Calculated properties

Q: What does r2SCAN molecular dynamics give for the Al PKA in Al1 As1 [F-43m, no. 216] (E_PKA = 24.8 eV, single run, coordination 4 As, 144-atom box, 0 K, recoil angle ≈3° to [111] and 3° to a PKA-to-neighbor bond vector, impact parameter b = 0.1 Å for As 2.5 Å ahead)?
A: The kinetic energy of the primary knock-on atom at 37.09 fs is 6.10 eV, the kinetic energy of the primary knock-on atom at 54.31 fs is 5.78 eV, the kinetic energy of the primary knock-on atom at 81.99 fs is 1.64 eV, the kinetic energy of the primary knock-on atom at 122.46 fs is 0.33 eV, the kinetic energy of the primary knock-on atom at 180.34 fs is 0.59 eV and the kinetic energy of the primary knock-on atom at 272.87 fs is 0.12 eV.